Calculated properties

Task: estimate the r²SCAN+U result for Ag1 Cd1 Cl6 Mn1 in P$\bar{3}$1c.
Answer: average Bader charge of Ag 0.79 e, average Bader charge of Cd 1.23 e, average Bader charge of Mn 1.54 e and average Bader charge of Cl -0.59 e

Task: estimate the DFT-r2SCAN result for Ba1 Na1 Pb4 Pt2 in Amm2.
Answer: average Bader charge of Na 0.83 e, average Bader charge of Ba 1.25 e, average Bader charge of Pt -1.12 e and average Bader charge of Pb 0.04 e

Task: estimate the DFT-r2SCAN result for In1 Mg3 Rh4 in R$\bar{3}$m.
Answer: average Bader charge of Mg 1.59 e, average Bader charge of Rh -1.32 e and average Bader charge of In 0.52 e

Task: estimate the DFT-r2SCAN result for As5 Sb1 Sc6 in C2/m.
Answer: average Bader charge of Sc 1.66 e, average Bader charge of Sb -1.49 e and average Bader charge of As -1.69 e

Task: estimate the r²SCAN+U result for F5 Pu1 Zn1 in C2/c.
Answer: average Bader charge of Zn 1.54 e, average Bader charge of Pu 2.36 e and average Bader charge of F -0.78 e

Q: What does DFT-r2SCAN give for Cs1 Na1 O3 Ti1 in Cmcm?
A: The average Bader charge of Cs is 0.82 e, the average Bader charge of Na is 0.88 e, the average Bader charge of Ti is 2.22 e and the average Bader charge of O is -1.31 e.

Q: What does DFT-r2SCAN give for Co2 Pt3 Ti4 in P$\bar{3}$m1?
A: The average Bader charge of Ti is 1.48 e, the average Bader charge of Co is -0.38 e and the average Bader charge of Pt is -1.72 e.

Q: What does r²SCAN+rVV10 give for Np2 S6 Tl3 U1 in C2/m?
A: The average Bader charge of Tl is 0.59 e, the average Bader charge of U is 1.94 e, the average Bader charge of Np is 1.84 e and the average Bader charge of S is -1.23 e.

Q: What does DFT-r2SCAN give for Cu1 Pb1 Pr1 in P6$_3$/mmc?
A: The average Bader charge of Pr is 1.51 e, the average Bader charge of Cu is -0.40 e and the average Bader charge of Pb is -1.11 e.

Task: estimate the DFT-r2SCAN result for KMgH$_9$C$_2$O$_{10}$ in P$\bar{1}$.
Answer: average Bader charge of K 0.90 e, average Bader charge of Mg 1.78 e, average Bader charge of H 0.64 e, average Bader charge of C 2.36 e and average Bader charge of O -1.31 e

Q: What does DFT-r2SCAN give for Hf4 Mn1 Ru3 in P4/mmm?
A: The average Bader charge of Hf is 1.46 e, the average Bader charge of Mn is -1.12 e and the average Bader charge of Ru is -1.58 e.

Q: What does DFT-r2SCAN give for La5Si2Bi in I4/mcm?
A: The average Bader charge of La is 1.04 e, the average Bader charge of Si is -1.70 e and the average Bader charge of Bi is -1.82 e.

Q: What does r²SCAN+rVV10 give for Nd1 Rb1 Te2 in R$\bar{3}$m?
A: The average Bader charge of Rb is 0.78 e, the average Bader charge of Nd is 1.79 e and the average Bader charge of Te is -1.28 e.

Task: estimate the DFT-r2SCAN result for La3 Sr1 Zn4 in P4/mmm.
Answer: average Bader charge of Sr 1.23 e, average Bader charge of La 1.14 e and average Bader charge of Zn -1.16 e

Q: What does r²SCAN+rVV10 give for As4 Be1 Mg1 Sn2 in I$\bar{4}$?
A: The average Bader charge of Mg is 1.59 e, the average Bader charge of Be is 1.57 e, the average Bader charge of Sn is 0.82 e and the average Bader charge of As is -1.20 e.

Task: estimate the DFT-r2SCAN result for La2 N5 Nb1 Ti1 in Cmc2$_1$.
Answer: average Bader charge of La 1.91 e, average Bader charge of Ti 1.98 e, average Bader charge of Nb 2.33 e and average Bader charge of N -1.63 e

Q: What does r²SCAN+rVV10 give for C$_3$H$_5$N$_7$O$_7$ in Pc?
A: The average Bader charge of C is 0.91 e, the average Bader charge of H is 0.48 e, the average Bader charge of O is -0.55 e and the average Bader charge of N is -0.19 e.

Q: What does DFT-r2SCAN give for Pt4 Ta1 Zn3 in P4/mmm?
A: The average Bader charge of Ta is 1.30 e, the average Bader charge of Pt is -0.80 e and the average Bader charge of Zn is 0.64 e.

Task: estimate the DFT-r2SCAN result for Cu4 P3 Se4 in P$\bar{1}$.
Answer: average Bader charge of Cu 0.37 e, average Bader charge of P 0.11 e and average Bader charge of Se -0.46 e

Task: estimate the r²SCAN+rVV10 result for Cu1 Nb2 Se4 in P3m1.
Answer: average Bader charge of Cu 0.42 e, average Bader charge of Nb 1.43 e and average Bader charge of Se -0.82 e

Q: What does DFT-r2SCAN give for Ge1 Li2 Zn1 in F$\bar{4}$3m?
A: The average Bader charge of Li is 0.86 e, the average Bader charge of Zn is -0.23 e and the average Bader charge of Ge is -1.49 e.

Task: estimate the DFT-r2SCAN result for La1 Nb3 O9 in P2$_1$/m.
Answer: average Bader charge of La 2.24 e, average Bader charge of Nb 2.90 e and average Bader charge of O -1.21 e

Q: What does DFT-r2SCAN give for Ag1 Ba1 In4 Pd2 in R$\bar{3}$m?
A: The average Bader charge of Ba is 1.24 e, the average Bader charge of Pd is -0.80 e, the average Bader charge of Ag is -0.24 e and the average Bader charge of In is 0.15 e.

Q: What does DFT-r2SCAN give for BeZnSi2P4 in I-4?
A: The average Bader charge of Be is 1.61 e, the average Bader charge of Zn is 0.64 e, the average Bader charge of Si is 2.13 e and the average Bader charge of P is -1.63 e.

Q: What does DFT-r2SCAN give for Mg2 Sn3 Y1 in Cmmm?
A: The average Bader charge of Y is 1.46 e, the average Bader charge of Mg is 1.43 e and the average Bader charge of Sn is -1.44 e.

Task: estimate the DFT-r2SCAN result for Ag2 Sb1 Se4 Y1 in P2/m.
Answer: average Bader charge of Ag 0.42 e, average Bader charge of Y 1.96 e, average Bader charge of Sb 1.02 e and average Bader charge of Se -0.95 e

Q: What does DFT-r2SCAN give for Ag1 Ir2 S4 in Fd$\bar{3}$m?
A: The average Bader charge of Ag is 0.45 e, the average Bader charge of Ir is 0.62 e and the average Bader charge of S is -0.42 e.

Q: What does DFT-r2SCAN give for Ba3 Mo1 O6 in C2/m?
A: The average Bader charge of Ba is 1.58 e, the average Bader charge of Mo is 2.88 e and the average Bader charge of O is -1.27 e.

Q: What does DFT-r2SCAN give for In4 Ni2 Y1 in Pnma?
A: The average Bader charge of Y is 1.59 e, the average Bader charge of Ni is -0.70 e and the average Bader charge of In is -0.05 e.

Task: estimate the DFT-r2SCAN result for Al3 Ni4 Sc2 in Cmce.
Answer: average Bader charge of Sc 1.57 e, average Bader charge of Ni -1.89 e and average Bader charge of Al 1.47 e

Task: estimate the DFT-r2SCAN result for N1 Ta3 Zn3 in Fd$\bar{3}$m.
Answer: average Bader charge of Ta 0.99 e, average Bader charge of Zn -0.35 e and average Bader charge of N -1.91 e

Task: estimate the DFT-r2SCAN result for CdAlIO6 in P-31c.
Answer: average Bader charge of Cd 1.46 e, average Bader charge of Al 2.59 e, average Bader charge of I 3.66 e and average Bader charge of O -1.29 e